At the DFT-PBEsol level, Na3AsS3 (space group R3c, No. 161) shows an effective mass of electrons of 1.04 m_0.

At the WC level, PtTiSi2 (space group P21/m, No. 11) shows a density of states within about 0.2 eV of the Fermi energy of 0.325 states/eV per atom.